crystal	system	theory	site spin magnetisation (Voronoi-cell integration) [electrons]
baddeleyite-type HfO$_2$	Sn-Sn pair ($\mathrm{Sn_{Hf}}$–$\mathrm{Sn_{Hf}}$), charge +1, spin 1/2, about C1 symmetry, nucleus: Hf with 7 O at 2.04 to 2.24 Å, 2.24 Å from the atom with the most spin	DD-PBE0 on HSE06 geometries	-0.012